DFT results

K3Br2F in Pnma | r2SCAN+rVV10 | formation energy: -2.26 eV per atom